Task: estimate the r2SCAN+rVV10 result for Hf_Mo–V_Se complex in free-standing monolayer 2H-MoSe2.
Answer: most stable charge with Fermi level in mid gap -1 e